At the PBEsol level, Zr2PdAl3 (space group R-3m) shows a lowest zone-center optical phonon frequency (negative if imaginary) of 115.4 cm^-1. According to HSE06, RuNiZn2 (space group P4/mmm) has a lowest zone-center optical phonon frequency (negative if imaginary) of 170.1 cm^-1. According to HSE06, Mo2Cr3Fe (space group R-3m) (under an applied pressure of 4 GPa) has an average volume per atom of 12.2 A^3/atom. At the MACE-MPA-0 (machine-learned potential) level, K3Li2I5 (space group Imm2) (remark: without LO-TO splitting) shows a highest-frequency Γ mode without LO–TO splitting of 314 cm^-1. At the PBEsol level, Fe5In (space group P-3m1) shows a transverse acoustic velocity vT in polycrystalline form of 2.756 km/s and an elastic-constant Debye temperature TD of 396.2 K. According to DSH, arsenic sulfoiodide (AsSI) (space group C2/m) (lattice fixed to that of SbSI) has a calculated band-gap energy of 2.03 eV. According to PBEsol, tetragonal iron disilicide has an average DOS within approximately ±0.2 eV of the Fermi level of 0.400 states/eV per atom and an avg. Fermi velocity vF of 2.454 10⁵ m/s. According to PBEsol, CaBi2O6 (space group P-31m) (remark: without LO-TO splitting) has a highest-frequency Γ mode without LO–TO splitting of 559 cm^-1. At the HSE06 level, BaMnO2 (space group Cmcm) shows a calculated band-gap energy of 0.00 eV. At the HLE17 level, Rb4SSe (space group R-3m) (remark: doubtful) shows a hole effective mass mh* harmonically averaged over directions of 4.202 m₀. According to HSE06, calcium monotelluride (CaTe) (space group P63/mmc) (at 1.5 GPa, starting from the wurtzite structure) has a calculated minimum vertical band gap of 3.202 eV. According to TPSS, Rb2AuBr (space group R-3m) has a calculated minimum vertical band gap of 3.262 eV.